Computed values

Within optB88-vdW, La4Ir4NiPd [C2/m] is found to have a calculated band gap of 0.00 eV.

Cl3CsRb2 [P-3m1] was studied in TPSS, where its calculated band gap equals 5.41 eV.

Within DFT-r2SCAN, beryllia (BeO) [P63/m] (under an applied pressure of 3 GPa) is found to have a calculated band gap of 7.13 eV. Experimentally, BeO (P63mc) at ambient pressure has a band gap of 10.6 eV.

Within DFT-HSE06, Al4AsSb3 [P3m1] (-1.5% uniaxial strain parallel to [0001]) is found to have a calculated band gap of 0.89 eV.